DFT results

- B-Ta2O5, palladium interstitial defect: DD-RSH-CAM (remark: a lower state may be missing; less sure for a partly filled d or f shell; a charge may not be stable; this method missed its lab check) transition level (+3/+4) above Ev 2.20 eV, transition level (+3/+4) below Ec 3.45 eV, triple donor level (+2/+3) above Ev 2.36 eV, triple donor level (+2/+3) below Ec 3.29 eV
- homogeneous gas reaction in which RhCl3 and Zn(C2H5)2 swap ligands to yield Rh(C2H5)Cl2 and Zn(C2H5)Cl: transition-state theory with Eckart tunneling on PBE0-D3(BJ)//ωB97X-D3(BJ) (remark: not checked against measurements; a ground state's spin is unsure; overstated, as the saddle lies below the reactants; the pair may be trapped as a complex) common logarithm of the high-pressure limiting rate coefficient in cm³ molecule⁻¹ s⁻¹ at 100 °C -10.2, common logarithm of the high-pressure limiting rate coefficient in cm³ molecule⁻¹ s⁻¹ at 200 °C -11.1, common logarithm of the high-pressure limiting rate coefficient in cm³ molecule⁻¹ s⁻¹ at 300 °C -11.8, common logarithm of the high-pressure limiting rate coefficient in cm³ molecule⁻¹ s⁻¹ at 400 °C -12.2
- a-In-Ga-O (cation ratio In:Ga = 3:1), In atom (bonded to 5 O; 3.76 Å from the defect) at an O vacancy holding one H (charge +1; as H on metal; the missing O was bonded to 3 In and 1 Ga; nearest metals In at 2.0 Å, In at 2.2 Å, In at 2.3 Å, Ga at 2.9 Å and In at 3.7 Å): DFT-r2SCAN (remark: not checked against measurements; a learned potential made the glass; without the cell's charged background, about 0.2 eV higher per unit of positive charge; with the core hole its sign may differ) initial-state In 1s core-level shift (CLS) from the mean In binding energy in the defect-free film -0.23 eV, initial-state contribution to the In 1s binding energy shift, referenced to the same atom with no defect present -0.01 eV
- orthorhombic Mo5Al22 [#43]: rev-vdW-DF2 highest phonon wavenumber, LO-TO splitting not included 421 cm^-1, phonon zero-point energy 0.045 eV atom⁻¹, molar vibrational entropy at 298 K (per mole of formula units) 648.4 J/(mol K)
- Zn_ad on W(110): optB88-vdW//rev-vdW-DF2 (remark: the same calculation in rev-vdW-DF2 missed its lab check on binding energies) Gibbs free energy change on adsorption (harmonic) at 200 °C and 10 Pa -0.49 eV, Gibbs free energy change on adsorption (harmonic) at 300 °C and 10 Pa -0.29 eV, Gibbs free energy change on adsorption (harmonic) at 400 °C and 10 Pa -0.10 eV
- polar orthorhombic (Pca21) HfO2 with La on 3.12% of the cation sites and Ta on 3.12% of the cation sites, stress-free, one quasi-random Hf30LaTaO64 cell, uniform polarization reversal with oxygen crossing the cation planes, through Pbcm: r2SCAN+rVV10 volume per cation site at the transition state 32.65 Å³, calculated bandgap energy (at the transition state) 4.24 eV
- H3PO4 + SiH(SiH3)3 = Si(SiH3)3(OP(O)(OH)2) + H2 (aqueous, forward reaction), solutes in molecular (undissociated) form, 1 M in pure water, implicit solvation only: LC-ωPBE-D3(BJ)/SMD//B3LYP-D4 (remark: checked against only a few measurements) free-energy change ΔG from reactants to products at 25 °C -34.4 kJ mol⁻¹
- borosilicate glass with four B to 15 Si (modelled as Si30B8O72), reaction Si-O + HF → Si-F + H-O of one molecule with one Si-O bond, at one 1.63 Å bond picked as typical, with the attacked Si bonded to 4 O, and the leaving O to 2 Si at an angle of 124° to the bond, at the transition state: r2SCAN+rVV10 (remark: the glass is a bond-switching model; the highest of 2 saddles) Bader charge on Si at the site of attack 3.26 e, AIM charge on the departing oxygen atom -1.55 e, Bader charge q of the F from the incoming molecule -0.80 e, QTAIM charge of the transferred H atom 0.68 e